{"formula": "H-covered Si(001)-2×1", "case": "gain peak (mostly the Si-H stretch of SiH bonded to three Si) in the infrared difference spectrum (after less before, reacting groups only, field normal to the surface, 20 cm-1 line width) of the step BH3(g) + H* → BH2* + H2(g) (at a surface Ge atom next to Si), 2.4 nm² cell", "xc": "r2SCAN+rVV10", "remark": "not checked against measurements; this method's intensities are noisy on Si and Ge, and weak ones by twofold or more; the product may have lower forms", "IR intensity gain per cell, expressed as a single line of equal peak height [km/mol]": 10}
{"formula": "β-Si3N4(0001) with 6.0 NH2 and 6.0 NH per nm²", "case": "gain peak (mostly the scissor of NH2 bonded to two Si) in the infrared difference spectrum (after less before, reacting groups only, field normal to the surface, 20 cm-1 line width) of the step N-MoF5* + NH3 → N-MoF4(NH2)* + HF (earlier: MoF6 binds at N-H and loses F as HF; one surface proton had also moved), 1.5 nm² cell", "xc": "r2SCAN+rVV10", "remark": "not checked against measurements; the product may have lower forms", "IR intensity gain per cell, expressed as a single line of equal peak height [km/mol]": 21}
{"formula": "α-cristobalite SiO2(101) with 4.9 single silanols per nm²", "case": "gain peak (mostly the bend of OH bonded to Si) in the infrared difference spectrum (after less before, reacting groups only, field normal to the surface, 20 cm-1 line width) of the step O-H* + SiMe2(NMe2)2 → O-SiMe2(NMe2)* + HNMe2, 1.6 nm² cell", "xc": "r2SCAN+rVV10", "remark": "not checked against measurements; the product may have lower forms", "IR intensity gain per cell, expressed as a single line of equal peak height [km/mol]": 69}
{"formula": "hydroxylated monoclinic HfO2(-111), with 2.3 terminal OH and 2.3 bridging OH per nm²", "case": "gain peak (mostly the O-C stretch of C bonded to Mo and O; the higher in wavenumber of 2 such) in the infrared difference spectrum (after less before, reacting groups only, field normal to the surface, 20 cm-1 line width) of the step Mo(CO)6 → Mo(CO)5* + CO, 1.3 nm² cell", "xc": "r2SCAN+rVV10", "remark": "not checked against measurements; the product may have lower forms", "IR intensity gain per cell, expressed as a single line of equal peak height [km/mol]": 520}